Calculated properties

reactant complex of the gas-phase protolysis Ti(N(CH3)2)2Cl2 + HCOOH → Ti(N(CH3)2)(HCOO)Cl2 + HN(CH3)2, singlet by ωB97X-D3(BJ) → Ti-N bond length (bond that breaks during the reaction) 1.84 Å, Mayer bond index of the Ti-N bond that the reaction cleaves 1.19, H-O bond length (bond that breaks during the reaction) 0.99 Å, Mayer bond index of the H-O bond that the reaction cleaves 0.88, Ti-O internuclear distance for the bond formed in going from reactants to products 2.40 Å, Mayer bond index of the Ti-O bond that the reaction creates 0.22